Simulation summary

We ran SevenNet-0 (machine-learned potential) on Sc4AsS4 (I4/m) and found that its ΔE$_{f}$ is -1.81 eV per atom. We ran DFT-HSE06 on ZnSnSe$_{2}$ (Pmmn) (remark: doubtful) and found that its strong-absorption onset (α = 10 μm⁻¹) is 1.793 eV and its optical constant k at λ = 589 nm is 0.886. We ran DFT-HSE06 on Cs2AlBr5 (P4/mmm) and found that its min. optical phonon freq. at Γ (imag. as negative) is -128.5 1/cm. When Cd$_{4}$HgSeTe$_{4}$ (R3m) (under biaxial strain of +0.75% in the (0001) plane) is calculated with DFT-r2SCAN, the mean atomic volume is 34.3 Å³/atom. When Tl$_{2}$Ba$_{2}$O$_{5}$ (Ima2) (under biaxial strain of -1.2% in the (001) plane) is calculated with PET-MAD-S 1.6 (machine-learned potential), the min. optical phonon freq. at Γ (imag. as negative) is 56.57 1/cm. When Mn$_{3}$Sc$_{2}$HfGe$_{3}$ (Amm2) is calculated with TPSS, the net spin moment is 0.87 μ_B/atom. When CuSnGe (F-43m) is calculated with AM05 (remark: without LO-TO splitting), the highest-frequency Γ mode without LO–TO splitting is 153 1/cm. When B2 CoTi (under biaxial strain of +2% in the (110) plane) is calculated with DFT-r2SCAN, the density ρ is 6.488 g/cm³, the average nearest-neighbour interatomic distance is 2.580 Å, the shortest Ti–neighbor distance in the first coordination shell is 2.580 Å, the distance from Ti to its farthest first-shell neighbor is 2.638 Å and the ε$_{zz}$ (z normal to the (110) plane) is -1.410 %. When KCdP (P63/mmc) is calculated with vdW-DF (remark: without LO-TO splitting), the highest-frequency Γ mode without LO–TO splitting is 246 1/cm. We ran DFT-PBEsol on NbHfSi (Ima2) and found that its polycrystalline longitudinal sound velocity is 5.823 km/s, its aggregate shear-wave velocity V$_{S}$ is 3.478 km/s and its elastic-constant Debye temperature T$_{D}$ is 445.9 K. We ran SCAN on SnMg$_{7}$ (P-6m2) (remark: doubtful: the k-mesh, or the interpolation on it, may be too coarse) and found that its mean density of states in a window of roughly ±0.2 eV centred on E$_{F}$ is 0.452 states/eV per atom. We ran r2SCAN+D3(BJ) on TaNbO2Br4I2 (Cm) (-0.8% uniaxial strain along [001]) and found that its distance from Br to its farthest first-shell neighbor is 2.444 Å and its mean lateral strain ε$_{lat}$ is 0.218 %. When AlGaNiAg (P4mm) is calculated with DFT-HSE06, the C13 is 99.86 GPa, the C33 is 119.3 GPa, the C44 is 45.66 GPa, the Poisson's ratio (Voigt–Reuss–Hill average) is 0.341, the polycrystalline longitudinal sound velocity is 4.678 km/s and the aggregate shear-wave velocity V$_{S}$ is 2.297 km/s. When ZrO2 (Pca21) is calculated with DFT-PBEsol, the one-third of the trace of the high-frequency dielectric tensor is 5.521 and the mean long-wavelength refractive index is 2.350. Experimentally, ZrO2 (phase not stated) has an electronic permittivity of 4.8 (from refractive index squared) and a refractive index of 2.15. We ran TASK on GaInTe$_{5}$ (I-4) and found that its conduction-band effective mass is 0.26 m_e. We ran HISS on Mo$_{4}$S$_{7}$Te (R3m) (remark: doubtful: the run may have ended in a false, metastable or unconverged electronic or spin state) and found that its mean density of states in a window of roughly ±0.4 eV centred on E$_{F}$ is 0.498 states/eV per atom. We ran DFT-PBEsol on Zn$_{3}$MgTe$_{4}$ (Amm2) (remark: doubtful) and found that its one-third of the trace of the high-frequency dielectric tensor is 8.165 and its mean long-wavelength refractive index is 2.857. When Ga$_{2}$InAuLa (Imm2) is calculated with DFT-HSE06, the mean density of states in a window of roughly ±0.2 eV centred on E$_{F}$ is 0.223 states/eV per atom. We ran WC on Sr$_{2}$SbH (P4/nmm) and found that its mean atomic volume is 26.4 Å³/atom. When Ta$_{2}$NbGe$_{2}$Si$_{4}$ (C222) is calculated with DFT-PBEsol, the bulk modulus K is 183 GPa. When HfSeH2 (R3m) is calculated with mBEEF, the mean atomic volume is 11.8 Å³/atom. We ran vdW-DF-cx on Mg$_{4}$CuIr (P4/mmm) (in the IrCuIn$_{4}$ lattice) and found that its mean density of states in a window of roughly ±0.2 eV centred on E$_{F}$ is 0.342 states/eV per atom. When Cs2Cd2F4BrCl (I4mm) is calculated with DFT-PBEsol (remark: without LO-TO splitting), the highest-frequency Γ mode without LO–TO splitting is 402 1/cm. When Ni2CuIn (I4/mmm) is calculated with DFT-r2SCAN, the cell length a is 3.874 Å, the c lattice constant is 6.879 Å, the density ρ is 9.515 g/cm³, the average nearest-neighbour interatomic distance is 2.590 Å and the shortest distance between nickel and a neighbouring atom is 2.590 Å. When FeTiO$_{3}$ (Amm2) is calculated with DFT-r2SCAN (remark: doubtful: the run may have ended in a false, metastable or unconverged electronic or spin state), the computed band gap is 0.00 eV. We ran rVV10 on Mo5S2Se6Te2 (P3m1) (remark: without LO-TO splitting) and found that its highest-frequency Γ mode without LO–TO splitting is 355 1/cm. We ran DFT-PBEsol on GaNi$_{2}$Mg (P4/mmm) and found that its mean atomic volume is 12.8 Å³/atom. We ran DFT-HSE06 on Ni$_{2}$Al (I4/mmm) and found that its mean density of states in a window of roughly ±0.2 eV centred on E$_{F}$ is 0.399 states/eV per atom and its mean magnitude of the group velocity on the Fermi surface is 5.966 10⁵ m/s. When InAsS$_{3}$Se (P1) is calculated with DFT (LDA), the computed minimum direct band gap is 1.792 eV. We ran DFT-PBEsol on AlTa$_{2}$ (P-62m) (remark: without LO-TO splitting) and found that its highest-frequency Γ mode without LO–TO splitting is 336 1/cm. We ran DFT-r2SCAN on SnIn$_{3}$Ag$_{2}$ (Fmm2) (remark: doubtful: the k-mesh, or the interpolation on it, may be too coarse) and found that its average nearest-neighbour interatomic distance is 2.927 Å, its cell length a is 5.666 Å, its length of lattice vector b is 9.750 Å and its c lattice constant is 9.830 Å. When In5AlP4As2 (P3m1) is calculated with DFT-r2SCAN, the hole effective mass m$_{h}$* harmonically averaged over directions is 0.216 m_e.